Calculated properties

DFT-HSE06 gives K2AuH5 [I4mm] a computed energy band gap of 2.51 eV.
DFT-r2SCAN gives LaYAu2 [Amm2] a formation energy per atom of -0.91 eV atom⁻¹.
DFT-r2SCAN gives SrMg2Rh2B [P4/mmm] an abs. cross section per particle volume (small sphere in water, 400–700 nm) of 18 μm²/μm³ and an abs. cross section per particle volume (small sphere in water, 700–1350 nm) of 10 μm²/μm³.
DFT-r2SCAN predicts that CsSnBi [P63mc] has a r²SCAN bandgap excluding SOC of 0.21 eV.
DFT-r2SCAN gives Y5ZrIr6 [Cmmm] an interband part of Im ε(ω) at a photon energy of 0.5 eV of 74, an interband part of Im ε(ω) at a photon energy of 0.75 eV of 61, an interband part of Im ε(ω) at a photon energy of 1 eV of 42, an interband part of Im ε(ω) at a photon energy of 1.25 eV of 28, an interband part of Im ε(ω) at a photon energy of 1.5 eV of 19 and an interband part of Im ε(ω) at a photon energy of 2 eV of 11.
DFT-r2SCAN predicts that BaCa2MgCu [P4/mmm] has a magnetic moment of 0.11 Bohr magnetons per atom.
DFT-r2SCAN gives TaCoCuAl [F-43m] a position of the reflectivity dip of 410 nm and a R_min at the reflectivity dip of 45 %.
DFT-r2SCAN predicts that Mn2Co4GaSn [R-3m] has a volume of 12.3 Å³/atom.